{"formula": "TaAs", "sg": "P-6m2", "case": "+1.5% biaxial strain in the (0001) plane", "xc": "rSCAN", "calculated E_gap [eV]": 0.0}
{"formula": "SnRu2Si", "sg": "P-6m2", "xc": "PET-OMat-S (machine-learned potential)", "softest optical mode frequency at q = 0 (negative if unstable) [cm-1]": -158.7}